First-principles data

[r2SCAN+rVV10] YF₃(010) surface with one added formula unit of YF₃, added Y atom (originally bonded to 6 F), A = 1.66 nm² per surface cell: net Bader charge on the Y atom = 2.36 e, shortest bond distance from the Y atom to the surface = 2.11 Å